Calculated properties

[r2SCAN+rVV10] monoclinic In2NpCl4F2 (C2/m): magnetisation = 0.15 T